Ag$_{4}$Zn [C2/m, #12] / GGA-PBEsol / average DOS within approximately ±0.4 eV of the Fermi level 0.271 states/eV per atom